Simulation summary

compound & space group & case & observed & method & remark & result \\
\hline
ordered CuIn₀.₅Al₁.₅ & Fmm2, No. 42 & - & - & DFT-PBE & - & density of states within about 0.2 eV of the Fermi level 0.353 states/eV per atom \\
ordered Ge₀.₈₇₅Si₀.₁₂₅ & R3, No. 146 & point defect As_{Si}, substitution level 1/4 & - & DFT (LDA) & - & substitution energy 0.06 eV \\
HgCd₂STe₂ & P3m1, No. 156 & point defect As_{Te} (next to 1 Cd and 3 Hg), substitution level 1/8 & - & DFT-r2SCAN & - & substitution energy 0.92 eV \\
HfTiGe2 & Amm2 & - & - & DFT (LDA) & - & volume 16.5 Å³ per atom \\
In₂BAs₃(112̄0) surface & P3m1, No. 156 & 8.0 Å thick film & - & DFT-PBEsol & - & ionization potential 4.84 eV \\
ordered Sn₀.₅Si₀.₅O₂(100) surface & Pmn2₁, No. 31 & 5.9 Å thick film & - & HSE06@PBE & - & computed smallest direct gap 3.129 eV \\
ordered Sn₀.₅Ge₀.₅O₂(010) surface & Cmmm, No. 65 & 13.1 Å thick film & - & HSE06@PBE & - & electron affinity 6.28 eV \\
Cd2SSe & P3m1 & As substituting for Se (site 2 of 4), 8.33% As & - & DFT-PBE & - & lattice constant a 4.280 Å; lattice constant c 28.14 Å; mean distance from the doped site to its 4 nearest neighbours 2.624 Å; change in volume per atom -0.086 % \\
InAlGa3N5 & P2/m & - & - & MACE-MPA-0+D3(BJ) (machine-learned potential) & - & shear modulus (Hill average) 116.3 GPa; Young's modulus (Hill average) 296.4 GPa; highest zone-centre vibration of the computed cell 646.1 cm⁻¹; energy of mixing from InAl4N5 and InGa4N5 in the R-3m structure 12.73 meV/atom; Poisson's ratio (Hill average) 0.274; longitudinal speed of sound in a polycrystal 7.252 km/s \\
ZnGeO₂ & - & 2D sheet & - & AM05 & doubtful & electron affinity 2.87 eV \\
ordered Si₀.₅Sn₀.₃₇₅Ge₀.₁₂₅ & P4̄3m, No. 215 & - & - & DFT-PBEsol & - & bulk modulus 65 GPa \\
GeBiInTe₄ & R3m, No. 160 & 2D sheet, N = 2 layers & - & DFT-r2SCAN & doubtful & ionization potential 4.87 eV \\
Ti4Al3Si5 & Cm & - & - & DFT-r2SCAN & - & formation energy -0.50 eV per atom \\
TaSn2S5Se & - & neutral Se vacancy in a sheet, 36-atom cell, from the pure elements & - & DFT-PBEsol & doubtful & formation energy 0.85 eV \\
ZrV2N3 & P-3m1 & (10-10) surface, 10.5 Å film & - & DFT-r2SCAN & - & density of states within about 0.2 eV of the Fermi level 0.476 states/eV per atom \\
AlScCS & Pmm2, No. 25 & - & - & DFT (LDA) & - & computed widest gap near the Fermi level 0.517 eV; computed gap between filled and empty levels 0.517 eV \\
ordered AlAs₀.₈₇₅P₀.₁₂₅ & P3m1, No. 156 & - & - & SevenNet-l3i5 (machine-learned potential) & - & bulk modulus 68 GPa \\
AlLaGe & - & (110)-oriented slab, around 8 angstroms thick, outermost aluminum swapped out for gallium & - & DFT (LDA) & - & work function 3.74 eV \\
MoSeS & P3̄m1, No. 164 & 2D sheet, N = 4 layers & - & DFT-PBE & - & electron affinity 4.66 eV \\
GaB₂N₃(100) surface & Imm2, No. 44 & 6.8 Å thick film & - & HSE06@PBE & - & electron affinity 3.29 eV \\
RuCoSi2 & P21 & - & - & SevenNet-0 (machine-learned potential) & - & shear modulus (Hill average) 54.67 GPa; Young's modulus (Hill average) 149.9 GPa; Poisson's ratio (Hill average) 0.371; longitudinal speed of sound in a polycrystal 5.979 km/s; transverse speed of sound in a polycrystal 2.710 km/s; elastic Debye temperature 396.8 K \\
GeC & Cm, No. 8 & point defect Sb_{Ge} (site 5 of 5), substitution level 1/15 & - & DFT-PBEsol & doubtful: it relaxed to a cell whose proportions differ from the given one's by over 8% & substitution energy 3.06 eV \\
HfTa2W3C6 & Pm & - & - & LDA (VWN) & - & computed band gap 0.00 eV \\
Nb₂C & P3̄m1, No. 164 & - & a = 3.122, c = 4.964 Å (Mo2C type) & DFT-PBE & - & lattice constant a 3.134 Å; lattice constant c 4.987 Å \\
C54-TiSi₂(001) surface & - & 10.7 Å thick film & TiSi2 (Fddd): work function 4 eV & WC & - & work function 3.79 eV \\
cassiterite (SnO₂) & - & point defect Liᵢ×, supercell of 24 atoms, under oxygen-rich conditions & - & DFT-PBE & - & formation energy -1.12 eV \\
YTlGe & Cmcm & - & - & DFT-PBEsol & - & density of states within about 0.2 eV of the Fermi level 0.505 states/eV per atom \\
W₂RbO₆ & Fd3̄m, No. 227 & - & - & DFT-PBE & - & formation energy -2.15 eV per atom \\
BP & - & point defect Si_{B} in a sheet, substitution level 1/16 & - & DFT-HSE06 & doubtful & computed widest gap near the Fermi level 0.958 eV; net spin moment of the cell 1 μB \\
ordered Ga₀.₇₅Al₀.₂₅As(112̄0) surface & P3m1, No. 156 & 10.0 Å thick film & Ga0.75Al0.25As (alloy, F-43m): band gap 1.81 eV (film, 300 K, direct, reflectivity) & DFT-PBEsol & - & computed band gap 1.23 eV \\
B20 CoSi & P2₁3, No. 198 & point defect Fe_{Co}, substitution level 1/16 & - & DFT-PBE & - & lattice constant a 4.432 Å; mean distance from the doped site to its 13 nearest neighbours 2.535 Å; change in volume per atom 0.118 % \\
MnP-type CrP & Pnma & (010) surface, 6.0 Å film & - & DFT-r2SCAN & doubtful & surface energy 2.24 J/m² \\